K$_{3}$Nb$_{2}$BiO$_{9}$ [P-3m1], neutral $\mathrm{Va_{K}}$ (site 2 of 2), relative to the pure elements, supercell of 30 atoms
functional: r2SCAN
formation enthalpy: 5.04 eV

Fe$_{2}$B$_{2}$O$_{5}$ [P-1], neutral $\mathrm{Va_{O}}$ (site 2 of 5), relative to the pure elements, supercell of 36 atoms
functional: SOGGA11
remark: doubtful: it includes the strain energy of another functional's geometry
formation enthalpy: 4.35 eV